DFT results

BaIrGa2 (P63/mmc), substitutional Pb impurity at the Ga site, 1 in 16; optB88-vdW; average DOS within approximately ±0.4 eV of the Fermi level 0.661 states/eV per atom
Ga5AlAs3Sb3 (Pm), neutral Al on the Ga site (site 5 of 5), 24-atom cell, from the pure elements; MACE-MPA-0 (machine-learned potential); defect formation enthalpy ΔH_f -0.13 eV
TiSiC2 (P-4m2), neutral vacant C site (next to 2 Si and 2 Ti), 32-atom cell; r²SCAN (remark: doubtful); calculated maximum bandgap in the neighbourhood of the Fermi energy 0.356 eV
Ti3Nb3Rh4Cu4Al2 (Fmm2); r²SCAN; V/N 14.7 A^3/atom
Y9Zn2Ga (Cmmm); r²SCAN; mean interatomic distance between gallium and its 8 nearest neighbouring atoms 3.079 Å
Cs2MgCl4 (I4/mmm), (001) surface, 8.4 Å film; HSE; EA 0.75 eV
ordered MoReS2.5Te1.5 (Pm), neutral vacant Te site (site 1 of 3), 48-atom cell, from the pure elements; HSE (remark: doubtful: it includes the strain energy of another functional's geometry); defect formation enthalpy ΔH_f 0.36 eV
Ni5PdGe3 (Amm2); SOGGA; ΔE_f -0.40 eV atom⁻¹
Y3IrAu2In3(10-10) slab (P-62m), 13.2 Å film; GGA-PBEsol; work function Φ 3.52 eV
TiBi4 (P4/mcc), (101) surface, 8.9 Å film; GGA-PBEsol; γ_surf 0.59 J/m^2
Ca3AuIn3Ge2 (P31m), neutral Au on the In site, 27-atom cell; r²SCAN; average DOS within approximately ±0.4 eV of the Fermi level 0.243 states/eV per atom
MnFe3Si4 (R3), substitutional Ge impurity at the Si site (next to 6 Fe, 1 Mn and 6 Si), 1 in 16; PET-OMat-S (machine-learned potential); substitution energy E_sub 1.02 eV
ordered Sr0.5Ca0.5Si0.5Ge0.5N (Pm); HSE (remark: doubtful: it includes the strain energy of another functional's geometry); ΔE_f -0.62 eV atom⁻¹
CdI2-type CoBr2; rVV10; largest on-site spin moment 2.493 μB; vs expt.: ordered moment 2.86 μB (for Co, 4.2 K)
Pd2Cu7AlSn2 (Imm2); BLYP; average DOS within approximately ±0.4 eV of the Fermi level 0.323 states/eV per atom
ZrNiCuAl (F-43m); GGA-PBEsol; lowest Γ-point phonon frequency excluding acoustic modes (imaginary reported as negative) 121.2 cm-1
Sr2MgIr4Sn3 (P-4m2), substitutional Al impurity at the Sn site (5-fold site), 8.33% Al; GGA-PBEsol; average DOS within approximately ±0.4 eV of the Fermi level 0.411 states/eV per atom
MgSn5 (P-62m), neutral vacant Sn site (next to 2 Mg and 10 Sn), 36-atom cell; HSE12s (remark: doubtful); average DOS within approximately ±0.4 eV of the Fermi level 0.451 states/eV per atom
KHI2(100) slab (I4/mcm), 3.9 Å film; HSE; calculated band gap 4.99 eV
Co2Ga3 (P-3m1), neutral Ga self-interstitial, 30-atom cell, Ga-rich; GGA-PBEsol; defect formation enthalpy ΔH_f 0.09 eV
RhIn5 (I4/mcm), neutral Rh self-interstitial, 24-atom cell, In-rich; PET-OMAD-S (machine-learned potential); defect formation enthalpy ΔH_f 0.79 eV
Pb2ZrNbO6 (R3m); BEEF-vdW; average DOS within approximately ±0.4 eV of the Fermi level 0.388 states/eV per atom
CeS2 (P4/nmm), substitutional P impurity at the S site (8-fold site), 1 in 16; GGA-PBEsol (remark: doubtful: the cells may be in different spin or electronic states, so their differences needn't come from the stated change); net μ_spin per cell 3.011 μB
Ca4CdAg3 (Im-3m); HSE; average DOS within approximately ±0.4 eV of the Fermi level 0.611 states/eV per atom; frequency of the highest optical mode at Γ in the computed cell 188.3 cm-1; E_mix (ref. CaAg and CaCd, both Pm-3m) 15.40 meV atom⁻¹